Calculated properties

| Formula | Symmetry | Case | Method | Remark | Defect formation energy [eV] |
|---|---|---|---|---|---|
| hexagonal CsW₃O₉ | P6/mmm | point defect V_O⁰ (4-fold site), 26 atoms per supercell, pure elements as reference | DFT (PBEsol) | - | 5.29 |
| TiSnS2Te2 | P3m1 | neutral Te vacancy (next to 3 Sn), 24-atom cell, from the pure elements | PBE+D3(BJ) | - | 0.13 |
| trigonal Zn₃S₂Se | P3m1 | point defect V_Se⁰ (site 1 of 2), 36 atoms per supercell, pure elements as reference | DFT (LDA) | - | 3.34 |
| cubic Li | Im-3m | point defect Cᵢ⁰, 54 atoms per supercell, pure elements as reference | DFT (PBEsol) | doubtful: it includes the strain energy of another functional's geometry | 1.78 |
| HfGeSi4N8 | I-4 | neutral H interstitial, 28-atom cell, from the pure elements | DFT (r2SCAN) | doubtful: it includes the strain energy of another functional's geometry | 1.86 |
| tetragonal Al₃PAs₂ | I-4m2 | point defect As_Al⁰ (next to 4 As), 54 atoms per supercell, pure elements as reference | DFT (PBE) | doubtful: it includes the strain energy of another functional's geometry | 2.39 |
| hexagonal AlVN₂H | P-6m2 | point defect Vac_V⁰, biaxial ε_∥ = +2%, (0001) plane in the ordered lattice's basis, cell size 35 atoms, μ_i at pure-element values | MACE-MPA-0 (machine-learned potential) | - | 4.26 |
| rhombohedral ordered YGa₀.₅In₀.₅N₂ | R-3m | point defect In_Ga⁰, 32 atoms per supercell, pure elements as reference | MACE-MPA-0+D3(BJ) (machine-learned potential) | - | 0.38 |
| trigonal GaAl₂As₂Sb | P3m1 | point defect Sb_Ga⁰, 24 atoms per supercell, pure elements as reference | PET-OMat-S (machine-learned potential) | - | 1.74 |
| orthorhombic ScPb₂NbO₆ | Amm2 | point defect V_O⁰ (next to 1 Nb), 30 atoms per supercell, pure elements as reference | DFT (PBEsol) | doubtful: it includes the strain energy of another functional's geometry | 5.09 |
| cubic CoSbS | P2₁3 | point defect S_Sb⁰, 24 atoms per supercell, pure elements as reference | DFT (PBE) | doubtful: it includes the strain energy of another functional's geometry | 0.27 |
| monoclinic YScTa₂O₈ | P2 | point defect V_O⁰ (next to 1 Ta), 24 atoms per supercell, pure elements as reference | DFT (PBE) | - | 6.58 |
| tetragonal ordered Hf₀.₇₅Zr₀.₂₅O₂ | I-42m | point defect Hᵢ⁰, 24 atoms per supercell, pure elements as reference | RPBE | doubtful: it includes the strain energy of another functional's geometry | 3.03 |
| B19 TiPt | Pmma | neutral Ti vacancy, 32-atom cell, Ti-rich | rev-vdW-DF2 | doubtful: it includes the strain energy of another functional's geometry | 2.43 |
| tetragonal ordered NaZnAs₀.₅Sb₀.₅ | P4mm | point defect Zn_Na⁰ (9-fold site), 24 atoms per supercell, pure elements as reference | PET-OMat-S (machine-learned potential) | - | 1.62 |
| TiNbSiGe | Cm | neutral H interstitial, 32-atom cell, from the pure elements | MACE-MPA-0 (machine-learned potential) | - | 0.76 |
| monoclinic ordered In₀.₂Ga₀.₆Al₀.₂As | Cm | point defect Gaᵢ⁰, 30 atoms per supercell, pure elements as reference | DFT (r2SCAN) | doubtful: it includes the strain energy of another functional's geometry | 2.75 |
| chalcopyrite MgSiAs2 | I-42d | neutral Si-on-As antisite, 32-atom cell, from the pure elements | SevenNet-l3i5 (machine-learned potential) | - | 1.49 |
| Hf4TiS10 | P-1 | neutral H interstitial, 30-atom cell, from the pure elements | optB88-vdW | doubtful: it includes the strain energy of another functional's geometry | 0.45 |
| tetragonal ordered ZnS₀.₅Se₀.₅ | P-4m2 | point defect V_Se⁰, 32 atoms per supercell, pure elements as reference | DFT (LDA) | doubtful: it includes the strain energy of another functional's geometry | 3.80 |
| ferroelectric LiNbO3 | R3c | neutral Li vacancy, 40-atom cell, from the pure elements | DFT (PBEsol) | - | 5.20 |
| rhombohedral ordered Ga₀.₅Al₀.₅Sb | R3m | point defect Al_Ga⁰, 28 atoms per supercell, pure elements as reference | DFT (PBEsol) | doubtful: it includes the strain energy of another functional's geometry | -0.04 |
| CuAl5 | Cmmm | neutral Al vacancy (site 3 of 3), 36-atom cell, Al-rich | rev-vdW-DF2 | doubtful: it includes the strain energy of another functional's geometry | 0.53 |
| Hf2ZrCN2 | Imm2 | neutral Hf vacancy (site 1 of 2), 30-atom cell, from the pure elements | PET-MAD-S 1.6 (machine-learned potential) | - | 3.78 |